Computed values

MgCr4Se8 (F-43m)
functional: DFT (r2SCAN)
magnetic moment: 0.77 Bohr magnetons per atom

BaSb2F8 (#12)
functional: r2SCAN+rVV10
zz component of the Ba electric-field-gradient tensor in its principal axis system: 15.8 ×10²¹ V/m²
electric field gradient asymmetry η at the barium nucleus: 0.94
absolute value of the nuclear quadrupole coupling constant of barium: 89.9 MHz
highest-frequency Ba NQR line: 51.1 MHz
zz component of the Sb electric-field-gradient tensor in its principal axis system: -30.2 ×10²¹ V/m²
electric field gradient asymmetry η at the antimony nucleus: 0.29

K2Cu(SeO4)2·6H2O (P21/c)
functional: DFT (r2SCAN)
magnetic moment: 0.03 Bohr magnetons per atom

MgPtCuIn (#216)
functional: DFT (r2SCAN)
atomic volume: 16.2 Å^3/atom

Ti3O4 (#42)
functional: r2SCAN+U shifted to the HSE06 gap
long-wavelength refractive index: 3.32
optical dielectric constant: 11.0
real refractive index (589 nm): 3.52
double refraction at long wavelengths: 0.287
birefringence at 589 nm: 2.752
photon energy at which the direct absorption coefficient reaches 1 μm⁻¹: 1.61 eV

FeCrTeO6 (#102)
functional: r2SCAN+U
site-projected magnetic moment of Fe: 4.01 μ_B
site-projected magnetic moment of Cr: -2.40 μ_B

Cs3BaTc2O8 (#164)
functional: hybrid DFT (HSE06)
calculated band gap in one spin channel: 5.09 eV

Ni6CuAl (#123)
functional: DFT (r2SCAN)
interband contribution to ε_2 at 0.5 eV: 69
interband contribution to ε_2 at 0.75 eV: 70
interband contribution to ε_2 at 1 eV: 51
interband contribution to ε_2 at 1.25 eV: 36
interband contribution to ε_2 at 1.5 eV: 25
interband contribution to ε_2 at 2 eV: 19

NdZnTl (#194)
functional: DFT (r2SCAN)
color coordinate L*: 74
a* coordinate in CIELAB color space: 4
b* (CIELAB color): 1
chroma in the CIE L*a*b* colour space: 4

TaPd2Au6 (#12)
functional: DFT (r2SCAN)
second-order elastic constant C46: 0.7 GPa

La3MgP2N6 (#164)
functional: DFT (r2SCAN)
free-carrier plasma energy without interband screening: 1.77 eV
minimum unscreened plasma energy over polarizations: 0.74 eV
lowest plasmon excitation energy: 1.47 eV
width of the transparent window on the high-energy side of the plasmon: 0.90 eV
α_s (opaque sample): 74 %
luminous transmittance T_lum for a 10 nm thin film: 77 %

C8H16Cl2O2Pt (#15)
functional: r2SCAN+rVV10
atomic volume: 10.0 Å^3/atom